DFT results

Compound; System; Method; Remark; Result
otherwise uncovered germanium (001) surface with 2×1 periodicity; "reaction CH2* → CH* + H* (decomposition of an adsorbed fragment; the group's H moves to a surface Ge atom that is two bonds from its site) bridging the two atoms of one dimer (Ge and Ge), periodic surface cell, 2.56 nm²"; r²SCAN+rVV10; "other bonds change too; the surface rearranged as it relaxed"; ΔZPE of the activation barrier, relative to the path's initial state -0.18 eV
Cl-terminated Si(100)-(2×1) (one Cl per dimer atom); "etch step Cl2(g) → Cl (held as an anion, near the surface but with no covalent bond to it) + Cl (on the site's own Si and its neighbour Si), with the surface's Si-Si parted (the first reaction of Cl2 near the Si-Ge back bond of (*Ge)(*Si)(*SiCl)SiCl; Ge in place of one of the site's Si neighbours), supercell cross-section 1.18 nm²"; r²SCAN+rVV10; -; "ZPE correction to Ea (adsorbed state → TS) -0.01 eV; transition-state ZPVE relative to that of the separated reactants 0.00 eV; zero-point contribution to the adsorption energy of the reactant 0.01 eV; ΔZPE_rxn (separated reactants → product) 0.03 eV"
Co(0001) with 1.2×10¹⁴ F/cm² on its terrace; etch step *Co + *F → CoF(g) (the Co is an adatom, and takes F from the terrace), 0.84 nm^2 surface supercell; r²SCAN+rVV10; -; zero-point correction to the activation barrier (from an intermediate) -0.03 eV
α-cristobalite SiO2(101) terminated by 4.9 non-geminal single silanol groups per nm²; "reaction O-Sb(NMe2)2* + H2O → O-Sb(NMe2)(OH)* + HNMe2 (co-reactant's ligand exchange; following O-H* + Sb(NMe2)3 → O-Sb(NMe2)2* + HNMe2; the grafted Sb is bonded to one O of the surface), periodic surface cell, 1.63 nm²"; r²SCAN+rVV10; the saddle covers only a later part of the step; "zero-point vibrational energy (ZPVE) correction to the barrier height, measured from the adsorbed state -0.03 eV; change in the transition-state energy on including ZPE, versus separated reactants 0.08 eV"
(2×1)-reconstructed Si0.5Ge0.5(100) surface with each dimer atom terminated by one chlorine atom; "etch step (*Si)GeCl3 + *Si-Cl → *Si-*Si + GeCl4(g), where the two that stay were already bonded before the step (GeCl4 leaving, with a neighbour's Cl; once the site has reacted with 2 HCl), Ge site with initial Ge-Cl bond lengths of 2.15, 2.16 and 2.16 Å and Ge-Si of 2.45 Å, cleavage of the 2.45 Å bond, 1.22 nm² surface cell"; r²SCAN+rVV10; "includes the strain of a crowded layer; one random arrangement of the alloy; the saddle covers only part of the step"; ΔE_ZPE‡ -0.06 eV
clean InAs(001) with the β2(2×4) reconstruction; reaction Si2H6(g) → SiH3* + SiH3* (dissociative adsorption) at the two atoms of one dimer (bare As and bare As), for a top dimer in a 2.96 nm² periodic cell; r²SCAN+rVV10; -; "zero-point vibrational energy (ZPVE) correction to the barrier height, measured from the adsorbed state -0.03 eV; change in the transition-state energy on including ZPE, versus separated reactants -0.01 eV; ZPE contribution to the adsorption energy of the precursor state before reaction 0.02 eV; change in zero-point energy from the separated reactants to the product 0.03 eV"
otherwise clean GaSb(110); reaction Cl* + H* → HCl(g) (recombinative desorption) at two top atoms that face each other across a trough (Ga-Cl and Sb-H), 1.58 nm² cell; r²SCAN+rVV10; -; "E_ZPE(TS) − E_ZPE(initial state) -0.08 eV; difference in zero-point energy between the separated products and the reactant state (products minus reactant) -0.02 eV"
adsorbate-free Ni(111); etch step CH3F(g) → CH3 (on 3 Ni) + F (on 3 Ni) (CH3F breaking its C-F bond), 0.83 nm^2 surface supercell; r²SCAN+rVV10; -; "ΔZPE of activation from the adsorbed state -0.13 eV; difference in zero-point vibrational energy between the transition state and the separated reactants -0.10 eV; zero-point energy contribution to the adsorption energy prior to reaction 0.03 eV; ΔE_ZPE for the reaction, from isolated reactants to product -0.10 eV"